First-principles data

Compound & Symmetry & Theory & Result \\
\hline
Ti6Nb5Pd & Immm & r²SCAN & electrons per atom (filled shells, Ti 3d) 2.8; band centre from the Fermi level (filled shells, Ti 3d) -1.30 eV; electrons per atom (filled shells, Nb 4d) 4.5; band centre from the Fermi level (filled shells, Nb 4d) -1.55 eV; electrons per atom (filled shells, Pd 4d) 9.1; band centre from the Fermi level (filled shells, Pd 4d) -3.93 eV \\
ScFeRh4Al2 & P4/mmm & r²SCAN & electrons per atom (filled shells, Al 3p) 2.2; band centre from the Fermi level (filled shells, Al 3p) -3.86 eV \\
Li4CrW2SbO12 & P1 & r2SCAN+U & electrons per atom (filled shells, Sb 5p) 1.0; band centre from the valence band top (filled shells, Sb 5p) -6.30 eV; electrons per atom (filled shells, O 2p) 5.0; band centre from the valence band top (filled shells, O 2p) -3.42 eV \\
PtPb3Bi & P42/mnm & r2SCAN+rVV10 & electrons per atom (filled shells, Bi 6s) 1.8; band centre from the Fermi level (filled shells, Bi 6s) -10.95 eV; electrons per atom (filled shells, Bi 6p) 3.0; band centre from the Fermi level (filled shells, Bi 6p) -3.01 eV \\
Rb2PdSnBr6 & Fm-3m & r2SCAN+rVV10 & electrons per atom (filled shells, Sn 5p) 1.7; electrons per atom (filled shells, Br 4p) 5.5; band centre from the Fermi level (filled shells, Br 4p) -3.22 eV \\
rock salt SnTe & Fm-3m & r2SCAN+rVV10 & electrons per atom (filled shells, Sn 5s) 1.9; band centre from the Fermi level (filled shells, Sn 5s) -6.79 eV; electrons per atom (filled shells, Sn 5p) 2.0; electrons per atom (filled shells, Te 5s) 1.8; band centre from the Fermi level (filled shells, Te 5s) -11.93 eV; electrons per atom (filled shells, Te 5p) 4.3 \\
BiTeBr & P63mc & r2SCAN+rVV10 & electrons per atom (filled shells, Bi 6s) 2.0; band centre from the valence band top (filled shells, Bi 6s) -10.33 eV; electrons per atom (filled shells, Bi 6p) 2.4; electrons per atom (filled shells, Te 5s) 1.9; band centre from the valence band top (filled shells, Te 5s) -10.32 eV; electrons per atom (filled shells, Te 5p) 4.2 \\
V4Ir2CN & P-3m1 & r²SCAN & electrons per atom (filled shells, V 3d) 3.8; band centre from the Fermi level (filled shells, V 3d) -2.91 eV; electrons per atom (filled shells, Ir 5d) 7.9; band centre from the Fermi level (filled shells, Ir 5d) -3.55 eV; electrons per atom (filled shells, C 2p) 3.3; band centre from the Fermi level (filled shells, C 2p) -4.78 eV \\
K6HgBr8 & R-3 & r2SCAN+rVV10 & electrons per atom (filled shells, K 3p) 6.0; band centre from the valence band top (filled shells, K 3p) -11.86 eV; electrons per atom (filled shells, Hg 5d) 10; band centre from the valence band top (filled shells, Hg 5d) -5.26 eV; electrons per atom (filled shells, Br 4p) 5.7; band centre from the valence band top (filled shells, Br 4p) -0.84 eV \\
C28H24Cl2CuN16O8 & P-1 & r2SCAN+rVV10 & electrons per atom (filled shells, N 2p) 3.2; band centre from the valence band top (filled shells, N 2p) -4.67 eV; electrons per atom (filled shells, H 1s) 0.7; band centre from the valence band top (filled shells, H 1s) -5.80 eV; electrons per atom (filled shells, Cl 3p) 1.4; band centre from the valence band top (filled shells, Cl 3p) -7.87 eV \\
LaPd5Ga2 & Immm & r²SCAN & electrons per atom (filled shells, Ga 4s) 1.2; band centre from the Fermi level (filled shells, Ga 4s) -6.83 eV; electrons per atom (filled shells, Ga 4p) 2.0; band centre from the Fermi level (filled shells, Ga 4p) -3.41 eV \\
RbHg3Br7 & C2/m & r2SCAN+rVV10 & electrons per atom (filled shells, Rb 4p) 6.0; band centre from the valence band top (filled shells, Rb 4p) -9.46 eV; electrons per atom (filled shells, Hg 5d) 9.9; band centre from the valence band top (filled shells, Hg 5d) -5.82 eV; electrons per atom (filled shells, Br 4p) 5.5; band centre from the valence band top (filled shells, Br 4p) -1.59 eV \\
BaAgAs & P63/mmc & r2SCAN+rVV10 & electrons per atom (filled shells, Ba 5p) 6.0; band centre from the valence band top (filled shells, Ba 5p) -13.83 eV; electrons per atom (filled shells, Ag 4d) 9.8; band centre from the valence band top (filled shells, Ag 4d) -5.17 eV; electrons per atom (filled shells, As 4s) 1.8; band centre from the valence band top (filled shells, As 4s) -10.67 eV \\
BaGd2PtO5 & P4/mbm & r²SCAN & electrons per atom (filled shells, Pt 5d) 8.3; band centre from the valence band top (filled shells, Pt 5d) -2.56 eV; electrons per atom (filled shells, O 2p) 5.0; band centre from the valence band top (filled shells, O 2p) -3.02 eV \\
C24H18CuN8O2 & P-1 & r2SCAN+rVV10 & electrons per atom (filled shells, N 2p) 3.2; band centre from the valence band top (filled shells, N 2p) -4.90 eV; electrons per atom (filled shells, H 1s) 0.7; band centre from the valence band top (filled shells, H 1s) -6.48 eV \\
MgRh4Zn2Si & P4/mmm & r²SCAN & electrons per atom (filled shells, Rh 4d) 8.7; band centre from the Fermi level (filled shells, Rh 4d) -2.43 eV; electrons per atom (filled shells, Zn 3d) 10; band centre from the Fermi level (filled shells, Zn 3d) -7.03 eV; electrons per atom (filled shells, Si 3p) 2.8; band centre from the Fermi level (filled shells, Si 3p) -4.53 eV \\